Calculated properties

Within r2SCAN meta-GGA, Mn2AuN in R-3m (remark: doubtful: it includes the strain energy of another functional's geometry) is found to have an energy of formation of -0.25 eV per atom.